Computed values

N2O(ads) → N2(ads) + O(ads) on Mo(110) at a CH2CHCH2 precoverage of 2.7 nm⁻², supercell area of 1.12 nm² by optB88-vdW//rev-vdW-DF2 (remark: not checked against measurements; an adsorbed state may be short-lived; it may split as it lands) => reaction energy at infinite separation of the adsorbed species -3.04 eV